gaseous Ta(NtBu)Br2 (name: dibromo(tert-butylimido)tantalum) was studied in B2GP-PLYP-D3(BJ)//ωB97X-D3(BJ) (remark: not checked against measurements; a ground state's spin is unsure), where its EA_adiab equals 1.41 eV and its vertical detachment energy (VDE) of the anion equals 1.45 eV.